When (2,4-dimethylpentadienyl)(ethylcyclopentadienyl)ruthenium adsorbed on bare Co(0001) (coverage 0.68 per nm², reacted: split into RuC14H19 (on Co) and H (on Co), 1 Ru-C and 1 C-H bonds opened) is calculated with r2SCAN+rVV10 (remark: this method missed its lab check; other products may be lower), the energy of reactive adsorption from the gas phase, negative for exothermic adsorption is -2.45 eV.
When the reaction O-H* + MoO2Cl2 → O-MoO2Cl* + HCl at a full inhibitor layer of butanethiol (bound by BuSH + OH* → C4H9S* + H2O; 2.7 per nm²) on amorphous TiO2 with 4.1×10¹⁴ OH/cm² (1.46 nm² surface unit cell) is calculated with r2SCAN+rVV10 (remark: an unconfirmed saddle; one patch of a glass that a learned potential made), the reacting H–Cl bond distance at the saddle point is 1.42 Å, the reacting Mo–O bond distance at the saddle point is 2.19 Å, the reacting O–H bond distance at the saddle point is 1.42 Å and the reacting Mo–Cl bond distance at the saddle point is 3.22 Å.
We ran PBEsol + dilute-defect thermodynamics on interstitial Al in Al3Zr in I4/mmm (Al-Al dumbbell on Al's site, oriented about ⟨001⟩, D023 structure) (remark: not checked against measurements) and found that its effective defect formation energy E_f,eff from the local Arrhenius slope of concentration at 300 °C, stoichiometric compound is 2.36 eV, its Arrhenius formation energy at 300 °C in Al-rich material (0.2 at.% excess Al) is 1.89 eV and its Arrhenius formation energy at 300 °C in Zr-rich material (0.2 at.% excess Zr) is 2.76 eV.
We ran LAK on r2SCAN geometries on an O atom (bonded to 3 In and 1 Zn; to 4 In without the defect; 2.97 Å from the defect) at interstitial H (charge -1; as H on metal; nearest metals Zn at 1.7 Å, In at 1.8 Å, Zn at 3.0 Å, In at 3.2 Å and In at 3.3 Å) in amorphous In-Zn-O with In:Zn = 2:1 (remark: such values missed their lab check; a learned potential made the glass; usually not the lowest form at this charge; the sign means little, as η is near 1) and found that its ¹⁷O quadrupole coupling C_Q (eQV_zz/h) is -1.58 MHz.
When the reaction GaCl(OH)2⁺(g) → GaCl(OH)(g) + OH⁺(g) is calculated with ωB97M-V//ωB97X-D3(BJ) (remark: not checked against measurements), the energy of dissociation at 0 K is 6.19 eV.
We ran HISS + transition-state theory with a kT/h prefactor on an O dangling bond (backed by one Si) near the interface of SiO2 on the polar faces of 4H-SiC (3.3 Å into the amorphous SiO2 from interface 1, the Si face, (0001), of 4H-SiC against SiO2, total charge 0, reaction: O-H + H′2 → O-H′ + HH′) (remark: one path at one site in one model; the same calculation in HSE06 missed its lab check) and found that its log₁₀ of the forward reaction rate (s⁻¹) including zero-point energy at 125 °C is -29.1, its log₁₀ of the forward reaction rate (s⁻¹) including zero-point energy at 400 °C is -11.7, its log10(k_reverse [s⁻¹]) at 125 °C, incl. ZPE is -30.0 and its log10(k_reverse [s⁻¹]) at 400 °C, incl. ZPE is -12.3.
When ZrCp(NMe2)3 adsorbed on α-quartz SiO2(0001) with 9.7 geminal silanols per nm² (coverage 0.70 per nm², intact) is calculated with r2SCAN+rVV10, the energy cost of deforming the surface to its adsorbed geometry is 0.34 eV, the deformation energy of the adsorbate is 0.11 eV, the adsorbate-slab interaction energy, excluding deformation energies is -1.32 eV and the nonlocal dispersion contribution to the adsorption energy is -0.58 eV.
We ran HSE06 on the point defect N_O in cubic Y2O3 (charge +3, spin 1, about C1 symmetry, nucleus: O with 4 Y at 2.24 to 2.35 Å, 2.94 Å from the atom with the most spin) (remark: this charge is never the stable one) and found that its isotropic ¹⁷O HFCC is -1.05 MHz, its axial component of the ¹⁷O hyperfine tensor, (A∥ − A_iso)/2 is -1.29 MHz, its eQV_zz/h at the ¹⁷O nucleus is -0.81 MHz, its quadrupole asymmetry parameter is 0.49, its spin-up minus spin-down electron count in the atom's Voronoi cell is 0.012 electrons and its integrated p spin density inside the atomic PAW sphere is 0.010 electrons.
We ran PBEsol on the band of the skeletal bend at CH bonded to two C (mixed with the skeletal bend at CH bonded to two C and Cu; skeletal bend at C bonded to two C and N; the highest in wavenumber of 5 such; one mode per cell) at the reacting site after the step aniline → NHPh* + H* (aniline dissociates at a bond to H) on clean Cu(111) (0.9 nm² supercell) (remark: such values missed their lab check in r2SCAN+rVV10; the product may have lower forms) and found that its wave number (harmonic) is 973 cm-1.
We ran r2SCAN+rVV10//rev-vdW-DF2 on splitting of CHCH2CCCH* into co-products CH2CCCH* and CH* on the (211) face of rhodium (remark: not checked against measurements; the slab's lower magnetic state isn't used) and found that its reaction energy with each species adsorbed separately is -0.75 eV.
When the undissociated 60° dislocation in cubic ZnSe in F-43m (1/2⟨110⟩(111) slip system, line along ⟨110⟩, most stable core structure found, dipole array with a core–core distance of 19 Å) is calculated with r2SCAN (remark: the same calculation in HSE06 missed its lab check; the cell has little or no gap, so it may not be converged; bands overlap or are partly filled), the highest occupied level relative to the bulk VBM, over both cores (bulk band gap 1.88 eV) is 0.28 eV and the lowest unoccupied level relative to the bulk VBM (over both cores, bulk band gap 1.88 eV) is 0.27 eV.
We ran HSE06 on P on N's site in wurtzite AlN in P63mc (in its lowest form at each charge) (remark: not checked against measurements) and found that its relaxation volume at charge +1, Fermi level at the top of the valence band is 14.2 Å3, its charge-state +1 relaxation volume, Fermi level pinned to the conduction band edge is 21.2 Å3, its strain derivative of the defect formation energy, dE_f/dε, for biaxial tension in the (001) plane, q = +1, E_F at the VBM is -273 meV/% and its first derivative of the defect formation energy with respect to tensile strain, [100] uniaxial stress, q = +1, Fermi level pinned at the top of the valence band is -97 meV/%.
When interstitial Cl in Ni in Fm-3m (ferromagnetic, most stable site, Cl next to 6 Ni) is calculated with RPBE, the lowest of the three local vibrational mode energies of Cl (host atoms fixed) is 44 meV, the second-lowest of the three local vibrational mode energies of Cl (host atoms fixed) is 44 meV and the energy of the highest of the three local vibrational modes of Cl in a frozen host lattice is 44 meV.
When TiP2 in Pnma (r2SCAN structure, axes b < a < c) is calculated with LAK + Boltzmann transport with a constant mean free path (remark: not checked against measurements), the orbital contribution to the transverse MR ratio (3-axis avg., B·λ = 100 T·nm) is 2.4 %, the orbital contribution to the transverse MR ratio (3-axis avg., B·λ = 1000 T·nm) is 60 %, the orbital Δρ/ρ (B ∥ I, three-axis average, Bℓ = 100 T nm) is 0.94 % and the orbital Δρ/ρ (B ∥ I, three-axis average, Bℓ = 1000 T nm) is 13 %.
When 2H-phase WS2 (P63/mmc) with 6.25% substitution of Cl for S (dopant density 2.3×10²¹ cm⁻³) (bulk layered host at its undoped r2SCAN+rVV10 lattice constants, regularly spaced neutral dopants, without spin-orbit effects) is calculated with HSE06 on r2SCAN+rVV10 geometries (remark: not checked against measurements), the energy of the conduction valley at 0.25 of the way from K to H relative to the band edge (undoped host) is 0.125 eV.
We ran PBE0-D3(BJ)/SMD//B3LYP-D4 on W-O bond breaking by H2PO4⁻(aq) in WO3 modeled as a WO2(OH)-OWO2OH cluster (3 additional explicit waters, etchant concentration 1 mol/L, via initial coordination of the entering group to the metal) (remark: this method missed its lab check; the change with temperature is unreliable; the metal has fewer neighbors than in many solids, so may react far more easily than its film; the metal may hold too few waters; ωB97M-V's barriers on metals are below measured ones; forms with a further bridge, which can be much lower, were left out) and found that its log10 of the Eyring rate constant per bond (s⁻¹) at 80 °C and 1 M etchant is 7.0 and its log10 of the Eyring rate constant per bond (s⁻¹) at 160 °C and 1 M etchant is 8.2.
We ran r2SCAN+rVV10 on a full inhibitor layer of butylphosphonic acid (bound by BuPO3H2 → PC4H10O3* + ½ H2) on bare Ru(0001) (1.57 nm² cell, 5.7 molecules per nm²) (remark: this method missed its lab check on layers' densities and losses) and found that its average energy change of the reaction per molecule is -2.33 eV and its ΔE_r of re-attaching the weakest-held molecule is -2.85 eV.
We ran r2SCAN on an O atom (bonded to 1 In, 1 Ga and 1 Zn; 3.69 Å from the defect) at an O vacancy (charge +2; the missing O was bonded to 1 In, 2 Ga and 1 Zn; nearest metals Zn at 2.0 Å, In at 2.1 Å, Ga at 2.2 Å, Ga at 2.3 Å and In at 3.7 Å) in amorphous InGaZnO_x (In/Ga/Zn molar ratio 3/1/2) (remark: such values missed their lab check; a learned potential made the glass; includes a lasting rearrangement of the glass) and found that its ¹⁷O quadrupole coupling C_Q (eQV_zz/h) is 4.25 MHz and its η (EFG) is 0.72.
When the surface reaction HF(ads) → F(ads) + H(ads) on Ni/Si-terminated NiSi(111) is calculated with harmonic transition-state theory on rev-vdW-DF2 (remark: this method missed its lab check on barriers), the log10 of the forward rate constant in s⁻¹ at 200 °C is 10.1, the log10 of the forward rate constant in s⁻¹ at 300 °C is 10.2, the log10 of the forward rate constant in s⁻¹ at 400 °C is 10.4, the log10 of the reverse reaction rate per site in s⁻¹ at unit coverages and 300 °C is -7.2 and the log10 of the probability of reaction per surface impingement from the gas at 300 °C is -1.7.
We ran r2SCAN+rVV10 on Hf0.5Zr0.5O2, tetragonal, S.G. P42/nmc, cation sites 6.25% Y and 6.25% Ta (lattice-matched to the polar phase's (001) plane under -2% biaxial strain, own minimum-energy orientation, cation disorder from a single Hf14Zr14Y2Ta2O64 SQS) (remark: this method missed its lab check; functionals disagree widely) and found that its one third of the trace of the static dielectric tensor at fixed strain is 53.3, its out-of-plane static dielectric constant at fixed strain, with the fourfold axis along the film normal is 21.4, its minimum principal static dielectric constant (clamped, constant strain) is 21.1, its intermediate principal component of the static permittivity tensor (clamped) is 61.6 and its largest principal static dielectric constant at fixed strain is 77.2.
We ran RPBE on a single Pt adatom on the Ir(111) surface (unreacted adsorbed state) (remark: the same calculation in r2SCAN+rVV10 missed its lab check) and found that its adatom binding energy E_b, free-atom reference (positive = bound) is 4.22 eV.
We ran scalar-relativistic r2SCAN on the isolated neutral Se–Os diatomic system (lowest-energy state found, classical scattering from the repulsive branch, Se incident on Os at rest, as a function of laboratory energy) (remark: not checked against measurements) and found that its elastic stopping cross section at 142 eV is 276 eV Å², its elastic stopping cross section at 425 eV is 547 eV Å², its elastic stopping cross section at 1415 eV is 1030 eV Å² and its elastic stopping cross section at 4245 eV is 1730 eV Å².
When the reaction Al(EtCp)Cl2* → Al(EtCp)Cl* + Cl* on Al/Ni-terminated NiAl(110) is calculated with RPBE//rev-vdW-DF2, the forward barrier E_a,fwd, referenced to the adsorbed reactant is 0.22 eV and the transition-state energy relative to the gas-phase reactant is 0.03 eV.
We ran ωB97X-D3(BJ) on gaseous Cu(CO)3⁺ (singlet, cation of: tricarbonylcopper) and found that its copper–carbon distance (centre to ligand) is 1.976 Å and its bond angle ∠(C–Cu–C) is 120 deg.